First-principles data

formula, theory, remark, result
AlB2-type CaSi2, PBE+D3(BJ), doubtful, mean magnitude of the group velocity on the Fermi surface 6.505 10⁵ m/s
C1b MnCoSb, LDA, -, mean magnitude of the group velocity on the Fermi surface 1.631 10⁵ m/s; largest on-site spin moment 2.802 μ_B